{"formula": "niobium pentafluoride (NbF5)", "sg": "I4/m, #87", "case": "at the lattice parameters of BiF5", "xc": "PBE+D3(BJ)", "calculated band gap [eV]": 4.60}
{"formula": "InAuH2O4", "sg": "Pm, #6", "case": "at the lattice parameters of YAuH2O4", "xc": "PBE", "density of states within about 0.2 eV of the Fermi level [states/eV per atom]": 0.257}
{"formula": "Mg6S2Se3Te", "sg": "P3m1, #156", "xc": "PET-MAD-S 1.6 (machine-learned potential)", "elastic constant C44 [GPa]": 15.57, "Poisson's ratio (Hill average)": 0.337, "longitudinal speed of sound in a polycrystal [km/s]": 4.841, "transverse speed of sound in a polycrystal [km/s]": 2.401, "elastic Debye temperature [K]": 270.2}
{"formula": "Hf2TiMoO8", "sg": "Cm", "xc": "CHGNet 0.3.0 (machine-learned potential)", "lowest optical phonon at the zone centre (negative if imaginary) [cm⁻¹]": -47.77}
{"formula": "NdNi4B4", "sg": "P42/n", "xc": "PBE", "volume [Å³ per atom]": 10.8}
{"formula": "gold dioxide (AuO2)", "sg": "Cmcm, #63", "case": "biaxially strained by +3% in the (001) plane", "xc": "LDA", "remark": "doubtful: it relaxed to a cell whose proportions differ from the given one's by over 8%", "volume [Å³ per atom]": 12.0}
{"formula": "BaSrGa8", "sg": "C2/m, #12", "case": "-2% [100] uniaxial strain", "xc": "PBE", "density of states within about 0.2 eV of the Fermi level [states/eV per atom]": 0.267, "energy relative to the unstrained cell [meV/atom]": 1.944, "uniaxial stress, positive in tension [GPa]": -1.439}
{"formula": "Li8HfO6", "sg": "R-3", "xc": "WC", "volume [Å³ per atom]": 9.0}